First-principles data

1. amorphous SiO₂ with 4.1 OH/nm², reaction O-H* + MoCl5 → O-MoCl4* + HCl at a full inhibitor layer of butylphosphonic acid (bound by BuPO3H2 + OH* → PC4H10O3* + H2O; 3.4 per nm²), 1.45 nm² slab cell, gas phase at 10 Pa: transition-state theory on r2SCAN+rVV10 (remark: not checked against measurements; a higher saddle may lie on the way; from a constrained structure, not a true saddle; one patch of a glass that a learned potential made; the slab has a lower form; with estimated vibrations) log10 of the site-normalised net rate (s⁻¹) at 250 °C, parallel reactions not considered -22.2, log10 of the site-normalised net rate (s⁻¹) at 400 °C, parallel reactions not considered -17.4, log10 of the site-normalised net rate (s⁻¹) at 550 °C, parallel reactions not considered -14.3
2. amorphous HfO₂ with 6.7 OH/nm², reaction [C4H9S]* + HfCp2Cl2 → Cl* + [C4H9S]Hf(C5H5)2Cl (HfCp2Cl2 = dichlorobis(cyclopentadienyl)hafnium) at a full inhibitor layer of butanethiol (bound by BuSH + OH* → C4H9S* + H2O; 3.3 per nm²), less one molecule per cell,, 1.19 nm² slab cell, gas phase at 10 Pa: transition-state theory on ωB97M-V//r2SCAN+rVV10 (remark: not checked against measurements; from a constrained structure, not a true saddle; in the adsorbed product the ligand only bridges to the surface; one patch of a glass that a learned potential made; the constraint may raise the top; the products lie above the transition state; with estimated vibrations) log10 of the site-normalised net rate (s⁻¹) at 150 °C, parallel reactions not considered -2.8, log10 of the site-normalised net rate (s⁻¹) at 250 °C, parallel reactions not considered -1.3, log10 of the site-normalised net rate (s⁻¹) at 350 °C, parallel reactions not considered -0.4
3. clean Ru(0001) surface, reaction Ru(EtCp)2 → C14H17Ru* + H* (by C-H scission; Ru(EtCp)2 = bis(ethylcyclopentadienyl)ruthenium) at a full inhibitor layer of thiophene (bound by thiophene → C4H4S*; 2.5 per nm²), less one molecule per cell,, 1.57 nm² slab cell, gas phase at 10 Pa: transition-state theory on rev-vdW-DF2//r2SCAN+rVV10 (remark: not checked against measurements; an unconfirmed saddle; assumes that the H is carried off; with estimated vibrations) log10 of the site-normalised net rate (s⁻¹) at 150 °C, parallel reactions not considered 3.5, log10 of the site-normalised net rate (s⁻¹) at 250 °C, parallel reactions not considered 2.5, log10 of the site-normalised net rate (s⁻¹) at 350 °C, parallel reactions not considered 1.9
4. amorphous Si₃N₄ film surface with NH₂ and NH site densities of 4.3 and 4.3 nm⁻², respectively, reaction [C2H2O2]H* + RuO4 → [C2H2O2]ORuO2(OH)* at a full inhibitor layer of acetic acid (bound by AcOH + NH2* → C2H3O2* + NH3; 4.3 per nm²), 1.16 nm² slab cell, gas phase at 10 Pa: transition-state theory on HSE06-D3(BJ)//r2SCAN+rVV10 (remark: not checked against measurements; from a constrained structure, not a true saddle; its edge-sharing tetrahedra may be unusually reactive; one patch of a glass that a learned potential made; the slab has a lower form; with estimated vibrations) log10 of the site-normalised net rate (s⁻¹) at 150 °C, parallel reactions not considered -3.5, log10 of the site-normalised net rate (s⁻¹) at 250 °C, parallel reactions not considered -2.9, log10 of the site-normalised net rate (s⁻¹) at 350 °C, parallel reactions not considered -2.4